Compound; Symmetry; System; Theory; Remark; Result
TaWMo4Al2(11-20) slab; R-3m; 4.4 Å thick; PBEsol; -; near-Fermi-level density of states (DOS, window half-width ≈ 0.2 eV) 0.753 states/eV per atom
Al2Se3; -; (110) film, approximately 7 Å thick; mBEEF; -; ionization energy 6.78 eV
SrMgZnGe2(100) slab; I-4m2; 10.9 Å thick; r2SCAN; -; E_vac − EF 3.55 eV
LaNi4In6(100) slab; I-42m; 10.0 Å thick; r2SCAN; -; γ_surf 1.40 J/m2
YAgS2(11-20) slab; P3m1; 6.0 Å thick; HSE06; -; calculated lowest direct bandgap 3.153 eV
ordered Mg0.25Cd0.5Hg0.25Te; Pm; V_Te^{×} center (next to 1 Cd, 1 Hg and 2 Mg), 32-atom supercell; HSE06; -; "mean radial displacement of the defect's first coordination shell (positive outward) -0.171 Å; greatest distance moved by any host atom 1.977 Å"
CaAuZn2Ge; I4mm; V_Zn^{×} center, 25-atom supercell; optB86b-vdW; -; near-Fermi-level density of states (DOS, window half-width ≈ 0.4 eV) 0.391 states/eV per atom
NbAu2; P6/mmm; Zr_Au center, 3.12% Zr-doped; PBEsol; -; near-Fermi-level density of states (DOS, window half-width ≈ 0.4 eV) 0.485 states/eV per atom
MgMnHfSe4; Imma; Ag_Mn center, 1/4 substitution; HSE06; doubtful: it includes the strain energy of another functional's geometry; substitution energy E_sub 2.60 eV
RuCo2NiAl4; P4/mmm; neutral Al vacancy, 32-atom cell; OFR2; doubtful: the average over energy may be far from the value at the Fermi level itself, and can even change the other way; near-Fermi-level density of states (DOS, window half-width ≈ 0.4 eV) 0.542 states/eV per atom
PdAgO2(100) slab; C2/m; 5.7 Å thick; HSE06; -; calculated lowest direct bandgap 1.495 eV
CdGaSbSe; R3m; -; PET-OMAD-S (machine-learned potential); -; "isotropic shear modulus μ (Hill approximation) 20.86 GPa; Young's modulus (Voigt–Reuss–Hill average) 54.73 GPa; single-crystal elastic constant C11 81.50 GPa; single-crystal elastic constant C12 34.05 GPa; single-crystal elastic constant C13 28.55 GPa; single-crystal elastic constant C33 90.18 GPa"